{"compound": "KCNTe", "space_group": "Pbcm", "method": "PBEsol", "remark": "without LO-TO splitting", "highest optical phonon frequency at Γ [cm-1]": 2037}
{"compound": "Bi3SbS3", "space_group": "P21/m", "method": "PBEsol", "V/N [Å³ per atom]": 29.8}
{"compound": "C2H8FN4O4P", "space_group": "Cc", "system": "uniaxially strained by -1% along [001]", "method": "r2SCAN+D3(BJ)", "remark": "doubtful", "electron effective mass [m_0]": 3.38}
{"compound": "Ca2PbCl6", "space_group": "P-31m", "method": "HSE06+D3", "calculated minimum direct band gap [eV]": 5.099}
{"compound": "Ag3Ir2Sc3", "space_group": "P-62m", "method": "SevenNet-l3i5 (machine-learned potential)", "B0 [GPa]": 112}
{"compound": "MnH2", "space_group": "I4/mmm", "method": "PBEsol+DMFT", "remark": "not the ground state", "largest paramagnetic-state d-shell local moment at long times [μ_B]": 1.887, "max. d-shell μ_inst [μ_B]": 2.563, "quasiparticle mass enhancement": 4.364}
{"compound": "Pb2OF2", "space_group": "P42/nmc", "method": "LDA", "remark": "doubtful", "directionally averaged hole effective mass (harmonic mean) [m_0]": 2.970}
{"compound": "Ta5Nb4", "space_group": "I4/mmm", "method": "r2SCAN", "crystal density [g/cc]": 13.05, "⟨dNN⟩ [Å]": 2.848, "a-axis length [Å]": 9.915, "cell parameter along the c axis [Å]": 3.304, "mean distance between the niobium site and the 8 closest atoms [Å]": 2.856}
{"compound": "W3C", "space_group": "Pnma", "method": "HSE06", "calculated Eg [eV]": 0.00}
{"compound": "B6P3NSb2", "space_group": "P3m1", "method": "r2SCAN", "ΔEf [eV per atom]": 0.15}
{"compound": "Al2Ag2Co", "space_group": "R3m", "system": "ferromagnetic configuration", "method": "r2SCAN-L", "remark": "doubtful: it includes the strain energy of another functional's geometry", "ΔEf [eV per atom]": 0.05}
{"compound": "Sc2VAsO8", "space_group": "I-4", "system": "+1% uniaxial strain along [001]", "method": "DSH", "calculated minimum direct band gap [eV]": 5.470}
{"compound": "Cr5Ti3", "space_group": "Im-3m", "method": "MN15-L", "remark": "doubtful", "net magnetic moment μ [μB/atom]": 0.69}
{"compound": "In2Pd6B", "space_group": "Fm-3m", "method": "mBEEF", "mean density of states in a window of roughly ±0.2 eV centred on EF [states/eV per atom]": 0.371}
{"compound": "ScPo", "space_group": "P63/mmc", "method": "PBEsol", "ΔEf [eV per atom]": -0.72}
{"compound": "MgVO2", "space_group": "C2/m", "method": "HSE06", "maximum local spin moment [μ_B]": 2.567}
{"compound": "1T-VTe2", "space_group": "P-3m1", "system": "+3% biaxial strain in the (0001) plane", "lab value": "unstrained VTe2 (CdI2 type, P-3m1): a = 3.689, c = 6.405 Å", "method": "rev-vdW-DF2", "a-axis length [Å]": 3.725, "cell parameter along the c axis [Å]": 6.349, "crystal density [g/cc]": 6.662, "⟨dNN⟩ [Å]": 2.713, "minimum distance from Te to its nearest neighbors [Å]": 2.713, "maximum first-shell bond length around tellurium [Å]": 2.713}
{"compound": "Zn2AgZr", "space_group": "Fm-3m", "method": "PBEsol", "B0 [GPa]": 120}
{"compound": "Pd8SbP2", "space_group": "C2/m", "system": "biaxially strained by -1.5% in the (100) plane", "method": "r2SCAN", "V/N [Å³ per atom]": 15.2}
{"compound": "CdAl2B6", "space_group": "P6/mmm", "method": "r2SCAN", "V/N [Å³ per atom]": 9.4}
{"compound": "Sr3WS6", "space_group": "C2/m", "method": "PBEsol", "remark": "doubtful: the gap is so narrow that the bands may be inverted", "directionally averaged hole effective mass (harmonic mean) [m_0]": 0.412}
{"compound": "TaHf3P4", "space_group": "P3m1", "system": "in the unit cell of Hf3ZrP4", "method": "PBEsol", "mean density of states in a window of roughly ±0.2 eV centred on EF [states/eV per atom]": 0.356}
{"compound": "Zn5Hg2S7", "space_group": "I-4m2", "system": "biaxially strained by -3% in the (001) plane", "method": "Stillinger-Weber (force field)", "V/N [Å³ per atom]": 20.7}
{"compound": "C9H11ClN2O", "space_group": "P-1", "system": "at a pressure of 1 GPa", "method": "rVV10", "remark": "doubtful", "directionally averaged hole effective mass (harmonic mean) [m_0]": 1.673}